According to r2SCAN molecular dynamics, one impact of a neutral 25 eV Ar atom on CH3/Si(111) at full coverage, one CH3 per surface Si atom (normal incidence, trajectory passing 1.03 Å from a H atom 2.3 Å above the top and 1.30 Å from a H atom 2.3 Å above the top, slab at 0 K, depth measured down from the host's highest atom, negative above it) (remark: one trajectory, not a mean) has a kinetic energy (KE) of the substrate atoms at a simulation time of 416.4 fs of 5.03 eV.
At the r2SCAN molecular dynamics level, one impact of a neutral 25 eV Ar atom on fluorinated monoclinic HfO2(-111) with 18.3 F per nm², after 4.6 exchanges per nm² of O for 2 F (normal impact, in-plane distance from the aim point 0.85 Å for F (depth 2.1 Å) and 1.61 Å for Hf (depth 2.9 Å), sample at 0 K, depths referenced to the topmost host atom, negative outward) (remark: the total energy wasn't well conserved; one trajectory, not a mean) shows a kinetic energy (KE) of the substrate atoms at a simulation time of 34.7 fs of 3.56 eV, a kinetic energy (KE) of the substrate atoms at a simulation time of 39 fs of 6.78 eV, a kinetic energy (KE) of the substrate atoms at a simulation time of 62.5 fs of 9.41 eV, a kinetic energy (KE) of the substrate atoms at a simulation time of 110.1 fs of 7.40 eV, a kinetic energy (KE) of the substrate atoms at a simulation time of 181.9 fs of 8.90 eV and a kinetic energy (KE) of the substrate atoms at a simulation time of 223.9 fs of 9.27 eV.
According to r2SCAN molecular dynamics, one impact of a neutral 50 eV Ar atom on β-Si3N4(0001), bare and reconstructed (impact at θi = 75°, aimed 1.55 Å off N lying 0.5 Å below the top and 1.64 Å off Si lying 0.9 Å below the top, slab held at 0 K, depths counted downward from the highest host atom, negative above it) (remark: one trajectory, not a mean) has a kinetic energy (KE) of the substrate atoms at a simulation time of 0.8 fs of 0.00 eV, a kinetic energy (KE) of the substrate atoms at a simulation time of 5 fs of 0.00 eV, a kinetic energy (KE) of the substrate atoms at a simulation time of 9.2 fs of 0.00 eV, a kinetic energy (KE) of the substrate atoms at a simulation time of 13.4 fs of 0.00 eV, a kinetic energy (KE) of the substrate atoms at a simulation time of 17.6 fs of 0.00 eV and a kinetic energy (KE) of the substrate atoms at a simulation time of 21.7 fs of 0.00 eV.
According to r2SCAN molecular dynamics, one impact of a neutral 25 eV Cl atom on Ru(0001) without adsorbates (normal impact on a slab at 0 K, aimed 0.1 Å away from the topmost Ru, with a top Ru atom 0.10 Å off the incident axis and another Ru, 2.0 Å deep, 1.48 Å off it, signed depth from the topmost host atom, negative outward) (remark: one trajectory, not a mean) has a kinetic energy (KE) of the substrate atoms at a simulation time of 704 fs of 5.02 eV.